Simulation summary

| crystal | symmetry | case | method | result |
|---|---|---|---|---|
| HfZr6N7 | C2/m | neutral O interstitial, 28-atom cell | r2SCAN | density of states within about 0.4 eV of the Fermi level 0.273 states/eV per atom |
| In2NiCa | Cmcm, No. 63 | - | r2SCAN | calculated band gap 0.0 eV |